DFT results

- α-quartz SiO2(0001) with a geminal silanol density of 9.7 nm⁻², C atom (in C12H33N4Zr; bonded to 2 H, N and C; C-N 1.45 Å, C-C 1.53 Å; one of 3 alike) of reacted Zr(NEtMe)4 (turned into C12H33N4Zr (with H from the slab, on O)), adsorbate coverage of 0.70 per nm²: r²SCAN ΔSCF on r²SCAN+rVV10 geometries (remark: its lab check passed, but had no case like this; other products may be lower) C 1s binding energy (referenced to the vacuum level of the adsorbate-free surface, calibrated to one measured line) 290.69 eV